An O atom (bonded to 3 In and 1 Ga; to 2 In and 1 Ga without the defect; 2.70 Å from the defect) at an O vacancy (charge +2; the missing O was bonded to 4 In and 1 Ga; nearest metals Ga at 2.2 Å, In at 2.2 Å, In at 2.4 Å, In at 2.5 Å and In at 2.6 Å) in amorphous In-Ga mixed oxide with a molar In-to-Ga ratio of 3:1 was studied in r²SCAN (remark: such values missed their lab check; a learned potential made the glass; includes a lasting rearrangement of the glass), where its ¹⁷O quadrupolar coupling constant C_Q equals 2.71 MHz and its EFG asymmetry parameter η equals 0.33.
Within RPBE on r²SCAN geometries, Au diffusion by exchange with a vacancy in titanium carbide (space group #225) (substitutional on the C site, paired with V_C) (remark: not checked against measurements) is found to have a vacancy–solute binding energy, positive for attraction of 0.11 eV.
A Ga atom (neighbours O at 1.89, 1.91, 1.98 and 2.11 Å; H at 1.61 Å; nearest metal In at 2.99 Å; 1.61 Å from the defect) at an O vacancy holding one H (charge -1; as H on metal; the missing O was bonded to 1 Ga and 2 Zn; nearest metals In at 1.6 Å, In at 1.8 Å, Zn at 1.9 Å, Zn at 3.5 Å and In at 3.6 Å) in amorphous In-Ga-Zn oxide (In:Ga:Zn = 5:1:3) was studied in r²SCAN ΔSCF (remark: not checked against measurements; a learned potential made the glass; it may ionize in a larger cell; metals trap two of the electrons, and in HSE06 such forms are almost never as stable as charge +1; without the cell's charged background, about 0.2 eV higher per unit of positive charge), where its Ga 2p BE shift vs. mean Ga BE of the defect-free film equals 0.33 eV.
A Ga atom (bonded to 4 O; to 5 O without the defect; 2.90 Å from the defect) at an O vacancy holding one H (charge -1; as H on metal; the missing O was bonded to 1 In and 2 Ga; nearest metals In at 1.6 Å, Ga at 1.7 Å, Ga at 2.0 Å, Zn at 3.4 Å and In at 3.8 Å) in amorphous In-Ga-Zn oxide (In:Ga:Zn = 1:2:1) was studied in LAK on r²SCAN geometries (remark: such values missed their lab check; a learned potential made the glass; metals trap two of the electrons, and in HSE06 such forms are almost never as stable as charge +1), where its NQCC C_Q for Ga-71 equals -22.9 MHz.
Within PBEsol on r²SCAN+rVV10 geometries, a rutile cell of 8 TiO₂ formula units in which 1 Ba and 2 Ta occupy Ti sites (lowest-energy config. found, stress = 0, SG Cm, ideal rutile axes, a ≤ b) (remark: this method missed its lab check; the rutile cell is probably only metastable; the rutile cell is partly reconstructed) is found to have an ε_∞,aa of 4.79, an optical dielectric constant along the b axis of 4.79 and an optical dielectric constant along the c axis of 5.56.
The (101̄0) facet of ruthenium (space group #194) (unreconstructed terrace terminated by two closely spaced atomic layers) was studied in r²SCAN+rVV10 on rescaled PBEsol geometries (remark: not checked against measurements), where its surface energy equals 3.55 J m⁻².
Within LDA, Sc-doped wurtzite AlN (33.3% of cations replaced), dopants in full columns along [0001] (supercell of Al₃₂Sc₁₆N₄₈, σ_ij = 0 for all components) is found to have a static k value perpendicular to the c-axis at fixed strain of 9.83 and a static relative permittivity ε_r along c at constant strain of 13.23.
gaseous OPh (name: phenoxyl radical) was studied in B2GP-PLYP-D3(BJ)//ωB97X-D3(BJ) (remark: spin-contaminated), where its IP_ad equals 8.39 eV and its adiabatic electron affinity (AEA) equals 2.40 eV.
Within HSE, Ga on Si's site in Si2CN4 (space group Aea2) (remark: this charge state isn't settled) is found to have a shortest Ga–N separation, defect charge 0 of 1.86 Å, an off-center displacement of Ga (charge state 0) of 0.05 Å, a shortest Ga–N separation, defect charge -1 of 1.87 Å, an off-center displacement of Ga (charge state -1) of 0.12 Å, a shortest Ga–N separation, defect charge -3 of 1.87 Å and an off-center displacement of Ga (charge state -3) of 0.14 Å.
Within ωB97M-V/SMD//B3LYP-D4, Si-O bond breaking by H₃PO₄ (aqueous, SiO_xN_y cluster model Si(NHSiH₃)₂(OH)-OSiH₃) (3 additional explicit H₂O, etchant at 1 mol L⁻¹, alternative pathway (associative) rather than the lowest found) (remark: this method missed its lab check) is found to have a Gibbs free energy of activation ΔG‡ at 25 °C for the greatest climb from the reactants or any previously reached minimum of 65.2 kJ mol⁻¹.
Within r²SCAN, an In atom (neighbours O at 2.09, 2.17, 2.20 and 2.21 Å; nearest metal Zn at 2.85 Å; 1.83 Å from the defect) with the most spin in its sphere at an O vacancy holding one H (charge 0; as H on metal; the missing O was bonded to 3 In and 1 Zn; nearest metals In at 1.8 Å, Zn at 2.2 Å, In at 2.5 Å, In at 2.7 Å and In at 2.8 Å) in amorphous InGaZnO4 of low density (5.53 g/cm³) (remark: a learned potential made the glass; it may ionize in a larger cell; this form is never the stable one in HSE06) is found to have an atomic s spin population ρ_s in the PAW sphere of 0.081 electrons, a p-projected spin density integrated over the atomic PAW sphere of 0.072 electrons and a spin-up minus spin-down d occupation in the atom's PAW sphere of 0.015 electrons.
Within HSE06 on r²SCAN geometries, F-43m InAs containing 5.6×10²⁰ cm⁻³ of C_As defects (3.12% of As sites) (periodic dopant array, charge state q = 0, cell fixed to the undoped r2SCAN+rVV10 lattice, no SOC) (remark: not checked against measurements) is found to have a number of free holes per dopant atom of 1 and a calculated host E_g without dopants of 0.385 eV.